First-principles data

formula & case & theory & remark & result \\
\hline
LiF(100) & ligand transfer F* + SiBr4 → Br* + SiFBr3, which hands Br to a top Li atom (originally bonded to 5 F), 1.18 nm² cell & ωB97M-V//r2SCAN+rVV10 & not checked against measurements & adsorption energy before reaction (negative if bound) -0.45 eV; reaction energy (from the separated reactants to the separated products) -0.26 eV; reaction energy (from the separated reactants to the adsorbed products, before desorption) -0.75 eV; desorption energy of the gaseous product 0.50 eV \\
H-terminated 3C-SiC(001)-(2×1) & reaction SiH3(g) + H* → SiH4(g) (abstraction by a radical) at a surface Si atom, surface cell area 1.52 nm² & rev-vdW-DF2//r2SCAN+rVV10 & not checked against measurements & adsorption energy before reaction (negative if bound) -0.26 eV; reaction energy (from the separated reactants to the separated products) -0.31 eV; reaction energy (from the separated reactants to the adsorbed products, before desorption) -0.44 eV; desorption energy of the gaseous product 0.14 eV \\
hydroxylated anatase TiO$_{2}$(001) carrying 4.7 singly coordinated OH per nm² & etch step *Ti + *OH + HF(g) → *Ti-F + H2O(g) (HF turning OH into H2O), surface unit cell of 1.28 nm² & rev-vdW-DF2//r2SCAN+rVV10 & not checked against measurements & adsorption energy before reaction (negative if bound) -0.70 eV; reaction energy (from the separated reactants to the separated products, at the best site found) -0.43 eV; reaction energy (from the separated reactants to the adsorbed products, before desorption) -0.30 eV \\
Ge(100)-(2×1), with one H on each dimer atom & etch step F2(g) → 2 F (together on a further Ge), with the surface's Ge-Ge parted (the first reaction of F2 near the Ge-Ge dimer bond of (*Ge)2(*GeH)GeF), 1.28 nm² cell & r2SCAN+rVV10 & not checked against measurements; a state is metallic, and so sensitive to the k-mesh; a state may be no true minimum; a structure isn't fully relaxed & adsorption energy before reaction (negative if bound) -0.09 eV \\
β-Si$_{3}$N$_{4}$(0001) (F: 6.0 nm⁻², NH: 6.0 nm⁻²) & etch step (*N)SiF3 + CH3F(g) → *N(CH3) + SiF4(g) (CH3F breaking the last Si-N back bond; once the site has reacted with 2 HF), 1.50 nm² supercell & HSE06-D3(BJ)//r2SCAN+rVV10 & not checked against measurements & adsorption energy before reaction (negative if bound) -0.35 eV; reaction energy (from the separated reactants to the separated products) -0.70 eV; reaction energy (from the separated reactants to the adsorbed products, before desorption) -1.03 eV; desorption energy of the gaseous product 0.33 eV \\
α-cristobalite SiO2(101) with 4.9 single silanols per nm² & reaction O-H* + SnCl4 → O-SnCl3* + HCl (first ligand exchange), 1.63 nm² cell & HSE06-D3(BJ)//r2SCAN+rVV10 with a CCSD(T) cluster correction & not checked against measurements & adsorption energy before reaction (negative if bound) -0.65 eV; reaction energy (from the separated reactants to the separated products) 0.09 eV; reaction energy (from the separated reactants to the adsorbed products, before desorption) -0.19 eV; desorption energy of the gaseous product 0.28 eV \\
(100) face of β-ZrF$_{4}$ & ligand transfer F* + CH3COCl → Cl* + CH3COF, which hands Cl to a top Zr atom (originally bonded to 6 F), surface unit cell of 1.54 nm² & ωB97M-V//r2SCAN+rVV10 & not checked against measurements & adsorption energy before reaction (negative if bound) -1.35 eV; reaction energy (from the separated reactants to the separated products) 0.05 eV; reaction energy (from the separated reactants to the adsorbed products, before desorption) -0.44 eV; desorption energy of the gaseous product 0.48 eV \\
(110) surface of silicon with every outermost atom terminated by a single hydrogen atom & etch step (*Si)(*SiH)2Si• + HCl(g) → (*Si)(*SiH)2SiCl + H(g) (the dangling bond taking Cl from HCl), 1.25 nm² supercell & rev-vdW-DF2//r2SCAN+rVV10 & not checked against measurements & adsorption energy before reaction (negative if bound) -0.25 eV; reaction energy (from the separated reactants to the separated products) 0.43 eV \\
otherwise uncovered (10$\bar{1}$0) surface of GaN & reaction GeH4(g) + NH2* → NH(GeH3)* + H2(g) (exchange with a surface group; the two bonds swap partners) at a surface Ga atom, H adsorbed on a neighbouring N atom, 1.32 nm² slab cell & RPBE//r2SCAN+rVV10 & not checked against measurements & adsorption energy before reaction (negative if bound) 0.02 eV; reaction energy (from the separated reactants to the separated products) 0.24 eV; reaction energy (from the separated reactants to the adsorbed products, before desorption) 0.30 eV; desorption energy of the gaseous product -0.06 eV \\
Si0.5Ge0.5(100), with OH on each dimer's Si and H on its Ge, on alternate sides of the row & etch step (*GeH)(*Si)2Si(OH) + HCl(g) → (*GeH)(*Si)2SiCl + H2O(g) (HCl replacing OH), at the Si that starts bonded to O at 1.66, Si at 2.35, Si at 2.36 and Ge at 2.47 Å, whose 1.66 Å bond breaks, 1.22 nm² cell & HSE06-D3(BJ)//r2SCAN+rVV10 & not checked against measurements; one random arrangement of the alloy & adsorption energy before reaction (negative if bound) -0.47 eV; reaction energy (from the separated reactants to the separated products) -0.33 eV; reaction energy (from the separated reactants to the adsorbed products, before desorption) -0.70 eV; desorption energy of the gaseous product 0.37 eV \\
bare NiO(100) & etch step COF2(g) → COF (on 1 Ni and 1 O) + F (on 2 Ni), with the surface's Ni-O parted (COF2 breaking its C-F bond), 1.38 nm² cell & ωB97M-V//r2SCAN+rVV10 & not checked against measurements; no Hubbard U; the adsorbed state is a chemically bound adduct; the path starts from an adduct & adsorption energy before reaction (negative if bound) -1.06 eV \\
otherwise H-covered Ge(001)-2×1 & reaction Si3H8(g) → SiH(SiH3)2* + H* (dissociative adsorption; SiH(SiH3)2 goes to the Ge atom and H to the Sn atom) at the two atoms of one dimer (bare Ge and bare Sn), 2.56 nm² cell & HSE06-D3(BJ)//r2SCAN+rVV10 & not checked against measurements & adsorption energy before reaction (negative if bound) -0.86 eV; reaction energy (from the separated reactants to the product) -1.95 eV \\